Computed values

A (100) slab of tetragonal Mn1 Si1 Sr1 (P4/nmm) (film thickness 3.9 Å) was studied in HSE, where its N(E) within ~0.2 eV of EF equals 0.331 states/eV per atom, its spin polarization near EF equals -7.32 % and its maximum spin magnetic moment on a single atom equals 3.922 μB.
A (100) slab of tetragonal Ge1 Mn1 Sc1 (P4/nmm) (film thickness 9.5 Å) was studied in HSE03, where its N(E) within ~0.2 eV of EF equals 0.491 states/eV per atom, its spin polarization near EF equals -14.58 % and its maximum spin magnetic moment on a single atom equals 3.771 μB.
A (101̄0) slab of trigonal Co2 La6 Rh1 (P3̄1m) (film thickness 12.1 Å) was studied in HSEsol, where its N(E) within ~0.2 eV of EF equals 0.866 states/eV per atom.
tetragonal Hf1 Sn1 Zr1 (P4/nmm) was studied in r²SCAN, where its N(E) within ~0.2 eV of EF equals 0.699 states/eV per atom.
A (112̄0) slab of trigonal Ag2 Al4 Cu1 Ir1 (P3m1) (film thickness 6.3 Å) was studied in r²SCAN (remark: doubtful: the cells may differ in a second way, such as a distortion that only some of them made, so their differences needn't come from the stated change), where its N(E) within ~0.2 eV of EF equals 0.436 states/eV per atom.
Within BEEF-vdW, the (11-20) surface of MnCuGa (P-6m2) (8.1 Å film) is found to have a N(E) within ~0.2 eV of EF of 0.685 states/eV per atom, a spin polarization near EF of -43.77 % and a maximum spin magnetic moment on a single atom of 3.372 μB.
Within HSE, a (11-20) film of HfAgZn (about 9 Å thick, with In for the outermost Ag) is found to have a N(E) within ~0.2 eV of EF of 0.415 states/eV per atom.
A sheet of trigonal nickel diselenide (NiSe₂) (P3̄m1) (thickness of 3 layers) was studied in r²SCAN+D3(BJ), where its N(E) within ~0.2 eV of EF equals 0.473 states/eV per atom.
Within r²SCAN, a (110) slab of orthorhombic In3 Ir1 (Pnma) (film thickness 13.9 Å) is found to have a N(E) within ~0.2 eV of EF of 0.367 states/eV per atom.
Within GGA-PBEsol, the (10-10) surface of AgCuNiSn (R-3m) (6.3 Å film) is found to have a N(E) within ~0.2 eV of EF of 0.540 states/eV per atom.
Within r²SCAN, the (010) surface of TaNb2Mo3 (Amm2) (6.4 Å film) is found to have a N(E) within ~0.2 eV of EF of 1.219 states/eV per atom.
Y2RuNi (P4/mmm) was studied in r²SCAN (remark: doubtful), where its N(E) within ~0.2 eV of EF equals 0.443 states/eV per atom and its mean magnitude of the group velocity on the Fermi surface equals 4.500 10⁵ m/s.
Within GGA-PBEsol, the (010) surface of YRh2Bi2 (Pmmn) (9.5 Å film) is found to have a N(E) within ~0.2 eV of EF of 0.559 states/eV per atom.
tetragonal Mg1 Pt2 Sr1 Zn1 (I4̄m2) was studied in HSE, where its N(E) within ~0.2 eV of EF equals 0.305 states/eV per atom.
Within r²SCAN+rVV10, a (100) slab of orthorhombic Co3 Si1 (Cmcm) (film thickness 9.3 Å) is found to have a N(E) within ~0.2 eV of EF of 0.774 states/eV per atom, a spin polarization near EF of -41.17 % and a maximum spin magnetic moment on a single atom of 1.889 μB.
Within PBEsol+SOC, hexagonal Ce1 Ni1 Zn1 (P6̄2m) is found to have a N(E) within ~0.2 eV of EF of 1.546 states/eV per atom.